Calculated properties

Sn4Se7S (R3m) | PBEsol+D3(BJ) (remark: doubtful: it includes the strain energy of another functional's geometry) | formation energy referenced to the Fd-3m phases of SnS$_2$ and SnSe$_2$ 1.683 meV atom⁻¹